DFT results

Within hybrid DFT (HSE06), Mg2ZnTe3 (Cc) is found to have a κph(300 K) along a from HSE06 Boltzmann transport calculations of 11.01 W/m-K, a κL along b at 300 K (BTE, HSE06) of 10.09 W/m-K, a c-axis lattice thermal conductivity at 300 K from the Boltzmann transport equation with HSE06 of 11.11 W/m-K, a thermal-conductivity-weighted median phonon mean free path at 300 K from HSE06 BTE calculations of 265.6 nm, an isotopically pure mean κL at 300 K (HSE06, BTE) of 10.93 W/m-K and a relative weight of the four-phonon channel in the scattering of phonons that carry heat, from HSE06-based Boltzmann transport at 300 K of 16.9 %.

AgCu5 (P4/mmm, tetragonal) was studied in DFT (r2SCAN), where its atomic volume equals 12.4 Å³ per atom.

Cd5OS4 (I-4m2, tetragonal) was studied in DD-r2SCANH with spin-orbit coupling, where its calculated band gap equals 2.23 eV.

Within r2SCAN+rVV10, CuSm3SiS7 (P63, hexagonal) is found to have a K0 of 78 GPa.